Simulation summary

Within r²SCANh, In3AlNAs3 (P3m1) (+2.4% biaxial strain in the (0001) plane, other dimensions held) is found to have a calculated Eg^dir of 0.234 eV.
Within HSE06 hybrid DFT, BaSrLaNbO6 (Cm) is found to have a calculated Eg^dir of 4.886 eV and a median of the optical transition energies of 9.799 eV.
PbMg2O3 (Immm) was studied in SCAN0, where its calculated Eg^dir equals 3.591 eV.
Li4In2Al2Se3S5 (P1) (+1% biaxial strain in the (100) plane, other dimensions held) was studied in r2SCAN meta-GGA, where its calculated Eg^dir equals 3.072 eV.
Within r²SCAN+D3(BJ), WMo2S2Se4 (Cm) (-3.6% biaxial strain in the (001) plane, other dimensions held) is found to have a calculated Eg^dir of 1.384 eV.
Within r²SCANh, Li4SnSiS6 (P1) (+4.5% uniaxial strain along [100]) is found to have a calculated Eg^dir of 3.462 eV and a median of the optical transition energies of 7.788 eV.
Within HSE06 hybrid DFT, C2As2Te3 (Pnma) is found to have a calculated Eg^dir of 0.650 eV.
Within TASK, LiNaAl2Se4 (I-42m) (on the lattice of LiAgAl2Se4) is found to have a calculated Eg^dir of 4.069 eV.
AlSc4N5 (I4/m) was studied in HSE06 hybrid DFT, where its calculated Eg^dir equals 2.264 eV.
Within HSE06 hybrid DFT, SrCu2GeS4 (I-42m) is found to have a calculated Eg^dir of 2.114 eV and a median of the optical transition energies of 6.990 eV.
VS2H (R3m) (+1% uniaxial strain along [1-100]) was studied in B1WC, where its calculated Eg^dir equals 3.066 eV.
CaZrO3 (R-3c) was studied in HSE12s, where its calculated Eg^dir equals 5.885 eV.